First-principles data

| crystal | symmetry | case | functional | computed band gap [eV] |
|---|---|---|---|---|
| SrVF₆ | No. 166 | -1% biaxial strain parallel to (112̄0) | r2SCANh | 2.2 |
| RbCd₅ | No. 191 | cell parameters taken from RbAu₅ | DFT-LDA | 0.0 |
| ZnBiBr | No. 63 | - | DFT (PBEsol) | 0.0 |
| ZrNi₂Si₂ | No. 69 | - | AM05 | 0.0 |